Computed values

We ran PBEsol on a (100) slab of Ni4Pt7 (P-1) (4.5 Å thick layer) and found that its work function is 5.56 eV.